{"formula": "alpha-Al2O3", "case": "Mo_Al, charge 0, spin 3/2, about C3 symmetry, nucleus: Al with 6 O at 1.85 to 2.00 Å, 3.53 Å from the atom with the most spin, mean of 3 alike", "xc": "r²SCAN on HSE06 geometries", "remark": "the isotropic part lacks core polarization", "isotropic ²⁷Al hyperfine coupling a [MHz]": 5.76, "axial ²⁷Al hyperfine coupling b (A∥ = a + 2b) [MHz]": 0.72}